DFT results

1. NO2Cl [P21]: optB86b-vdW crystal density 1.87 g/cm³